Sr3WO6 (C2/m), +2% biaxial strain in the (010) plane, other dimensions held by MVS → hole conductivity effective mass (directional harmonic mean) 2.613 m_e